PhSH adsorbed on W(110), with half a layer of O in threefold hollows (2×1), molecularly adsorbed at 0.88 per nm² | rev-vdW-DF2 | shortest S-W bond length between adsorbate and surface 2.63 Å